Calculated properties

At the GW (G₀W₀@HSE06) level, tetragonal MgBe2ZnS4 (space group P-42m) shows a computed smallest direct gap of 4.941 eV.